* wurtzite AlN (P6_3mc, no. 186), zirconium–vacancy complex (Zr_{Al}–v_{N}), charge +1, spin 1/2, about Cs symmetry, nucleus: N with 4 Al at 1.88 to 1.89 Å, 3.7 Å from the atom with the most spin, mean of 2 alike: HSE isotropic ¹⁴N hyperfine coupling a 8.83 MHz, axial ¹⁴N hyperfine coupling b (A∥ = a + 2b) 1.44 MHz, quadrupole coupling eQVzz/h of ¹⁴N 0.21 MHz, field-gradient asymmetry η 0.42, net spin on the atom (in its Voronoi cell) 0.030 electrons, net s spin on the atom (in its PAW sphere) 0.003 electrons